Simulation summary

| compound | space group | case | lab value | theory | remark | result |
|---|---|---|---|---|---|---|
| Cd₃Pb₃Se₂Te₄ | No. 156 | - | - | PBE+D3(BJ) | doubtful: it includes the strain energy of another functional's geometry | ΔHf -0.3 eV atom⁻¹ |
| NbW₂Mo | No. 10 | (001) plane strained biaxially by +1% | - | r²SCAN | - | electronic density of states near the Fermi level (within about 0.2 eV) 0.392 states/eV per atom; average Fermi velocity 7.796 10⁵ m/s; strain-induced change in total energy 4.036 meV atom⁻¹; direction-averaged in-plane stress σip (positive for tension) 4.143 GPa |
| PtCu₆Al | No. 166 | - | - | EAM (force field) | - | second-order elastic constant C11 181.8 GPa; second-order elastic constant C12 77.40 GPa; second-order elastic constant C13 47.73 GPa; second-order elastic constant C33 196.2 GPa; second-order elastic constant C44 26.24 GPa |
| rhombohedral LiNbO₃ | No. 161 | - | band gap = 4.0 eV (approximate value) | GLLB-SC | - | theoretical Eg 6.0 eV |
| ordered AlSe₀.₅S₀.₅ | No. 187 | - | - | LDA | - | ΔHf -0.8 eV atom⁻¹ |
| BaSr₂Ti₃O₉ | No. 123 | (001) plane strained biaxially by -0.8% | - | r²SCAN | - | theoretical Eg (direct) 2.531 eV |
| Nb₂ZrMoO₈ | No. 25 | - | - | PBEsol | - | electronic density of states near the Fermi level (within about 0.4 eV) 0.827 states/eV per atom |
| NiFe | No. 12 | (001) plane strained biaxially by -0.75% | unstrained Fe0.5Ni0.5 (alloy, Fm-3m): saturation moment per atom = 1.56 μB (single crystal, 300 K, disordered, volume magnetization) | PBEsol | - | net magnetization 1.6 μB/atom |
| Li₂HfMoO₆ | No. 5 | - | - | PBE | - | ΔHf -2.5 eV atom⁻¹ |
| LiMnO₂ | No. 13 | shear strain of +3% between the [001] and [010] directions | - | PBE+U | - | net magnetization 0.0 μB/atom |
| TiMoN₂ | No. 174 | - | - | r²SCAN | - | lattice parameter a 5.078 Å; lattice constant c 5.664 Å; crystal density 6.769 g/cm3; mean nearest-neighbor separation 2.007 Å; shortest center-to-vertex distance in the Ti coordination polyhedron 1.950 Å; longest Ti–neighbour distance in the first coordination sphere 2.127 Å |
| NiRu | Pm-3m | at 1.5 GPa | - | PBE | - | average volume per atom 12 A^3/atom |